Calculated properties

compound	method	log₁₀ of the hole density in cm⁻³	acceptor energy level [eV]	chemical-potential supersaturation [eV]
700 °C-grown AlAs + 40% AlSb alloy (anion share 0.5, Be dopant at 10^19.65 atoms/cm³)	VASP (PBEsol with hybrid band edges)	18.90	0.0535	0.262